Computed values

r²SCAN+rVV10 gives CeOI2 in R3m a splitting of the top two valence bands of 0.00 eV.

r2SCAN gives Ga1 Rh5 Ta2 in Pbam, No. 55 a spectral position of the reflectivity minimum of 670 nm and a dip reflectance of 53 %.

r2SCAN gives Ca1 Sr1 Zn1 in I4mm, No. 107 an average Sr Bader charge of 1.06 e, an average Ca Bader charge of 0.97 e and an average Zn Bader charge of -2.03 e.

r2SCAN predicts that Ti3In2Al in P4/mmm has a ρ × λ (worst axis) of 111 ×10⁻¹⁶ Ω m².

r2SCAN predicts that Ir1 K1 O3 in Pn3̄, No. 201 has an electronic DOS at the Fermi energy of 0.29 per eV per atom.

r²SCAN shifted to the HSE06 gap predicts that Cu3B7O13Br in F-43c has a direct optical absorption onset E_onset at 10 μm⁻¹ of 3.21 eV, a coefficient of direct absorption for 589 nm light of 0.00 per μm and a limiting efficiency of a 0.5-micrometre-thick solar cell based on the direct absorption spectrum of 2.4 %.

r2SCAN gives P3 Sc4 Se1 in Cmmm, No. 65 a bulk modulus B0 of 100 GPa.

r2SCAN gives Ru(TeO3)2 in P21/c a maximum integrated spin magnetization within an atomic sphere of 1.13 μ_B and a stabilization energy of the best altermagnetic state over the best competing magnetic state of -2.7 meV per magnetic atom.

r²SCAN+U predicts that Bi-2223 (Sr₂Ca₂Bi₂Cu₃O₁₀) has an enthalpy of formation of -1.91 eV per atom.

r2SCAN predicts that the Mössbauer hyperfine parameters of 121Sb in La1 Na1 O6 Sb1 Sc1 in Pc, No. 7 has a δIS (Sb, rel. to InSb) of 8.56 mm/s, a Sb quadrupole interaction eQV_zz of 0.40 mm/s, a Vzz at the Sb nucleus of -0.92 ×10²¹ V/m² and a Sb quadrupolar asymmetry parameter ηQ of 0.89.

r²SCAN+U shifted to the HSE06 gap predicts that Br6 Cs2 K1 U1 in Fm3̄m, No. 225 has a coefficient of direct absorption for 589 nm light of 0.00 per μm and a limiting efficiency of a 0.5-micrometre-thick solar cell based on the direct absorption spectrum of 4.4 %.

r2SCAN gives americium (Am) in P6₃/mmc, No. 194 a C11 of 43.4 GPa, a C12 of 20.3 GPa, a C13 of 7.0 GPa, a C33 of 49.0 GPa and a C44 of 12.6 GPa.

r2SCAN gives Cu2 Si1 in P6̄2m, No. 189 a spectral position of the reflectivity minimum of 610 nm and a dip reflectance of 59 %.

r2SCAN predicts that B6 Gd2 Os1 in Pbam, No. 55 has a magnetic moment at the Os site of -0.05 μ_B.

r2SCAN gives C2 Ca1 Ir1 Ru1 in I4̄m2, No. 119 a Re(ε) at 633 nm of 7.9 and a dielectric loss factor ε″ at 633 nm wavelength of 13.

r2SCAN predicts that Sc2Ni2Ga in Immm has a cell volume per atom of 15.8 Å³ per atom.